Computed values

Within r2SCAN ΔSCF on r2SCAN+rVV10 geometries, an O atom (in O3Ru; bonded to Ru; one of 2 alike) of reacted RuO4 (split into O3Ru (on Ge and Si) and O (on Si)) on Si0.5Ge0.5(100)-(2×1), with one H on each dimer atom (coverage 0.82 per nm²) (remark: not checked against measurements; one random arrangement of the alloy; other products may be lower; less sure, as electrons probably drifted into a level that the hole pulls down) is found to have an E_B(O 1s) − E_B(O 1s, O bonded to Ru in RuO4 gas) of -4.38 eV and an O 1s BE shift due to final-state effects, referenced to O bound to Ru in RuO4 vapor of -3.12 eV. Within ωB97M-V//ωB97X-D3(BJ), the reaction SnCl(OH)(g) + e⁻ → SnCl⁺(g) + OH(g) + 2e⁻ (remark: not checked against measurements) is found to have an E_th (thermochemical, 0 K) of 11.13 eV. Within optB88-vdW//rev-vdW-DF2, the bond-breaking step that turns adsorbed OSiO into adsorbed SiO plus oxygen adatom on Al/Co-terminated CoAl(110) (remark: not checked against measurements) is found to have a reaction energy with each species adsorbed separately of 0.18 eV. Within r2SCAN-D4/SMD//B3LYP-D4 with no outer waters, the aqueous conversion of [WO2(C3H3O4)2(H2O)] (distorted octahedral, singlet, ligand bound by 3 carboxyl O, protonated at carboxyl O ×2) to [WO2(C3H3O4)2] (octahedral, singlet, ligand bound by 4 carboxyl O, protonated at carboxyl O ×2) (balanced by liquid water; ligand, in any protonation state: malonate) (remark: not checked against measurements) is found to have a standard free energy change ΔG° at 25 °C of -11.0 kJ mol⁻¹. Within DFT-r2SCAN, a free-standing [111] nanowire (d = 0.44 nm) of IrAl (Pm-3m) (6 atoms/cell, cell formula Al3Ir3) is found to have a fraction of bulk bonds broken in the ideal cut (bond cutoff 3.11 Å) of 57 % and a ratio of undercoordinated to total atoms N_uc/N_tot for the ideal bulk truncation of 100 %. gaseous Al(CH3)2Cl (10 Pa in 100 Pa of N2) was studied in unimolecular rate theory on ωB97M-V//PBE0-D3(BJ) (remark: this method missed its lab check on main-group rates; faster routes may be missing), where its log₁₀ k_uni,tot (s⁻¹), upper bound for one-step decomposition at T = 100 °C equals -34.2, its log₁₀ k_uni,tot (s⁻¹), upper bound for one-step decomposition at T = 200 °C equals -21.8, its log₁₀ k_uni,tot (s⁻¹), upper bound for one-step decomposition at T = 300 °C equals -14.7, its log₁₀ k_uni,tot (s⁻¹), upper bound for one-step decomposition at T = 400 °C equals -9.9 and its T at which k_uni,max = 0.01 s⁻¹ (upper bound, all one-step unimolecular decomposition channels) equals 675 °C. Within PBEsol on r2SCAN geometries, Y_Al at the (0001) I2 stacking fault in AlN (P63mc) (charge state 0) (remark: not checked against measurements) is found to have a segregation energy at the site closest to the fault plane (negative = bound) of 0.059 eV and a segregation energy at the lowest-energy site near the fault (negative = bound) of -0.047 eV. Interstitial silicon (Si(i)) in 2H-MoSe2 was studied in DFT-HSE06 (remark: a lower state may be missing; a charge may not be stable; this method missed its lab check), where its ε(2−/0) − E_v equals 1.25 eV and its E_c − ε(2−/0) equals 0.17 eV.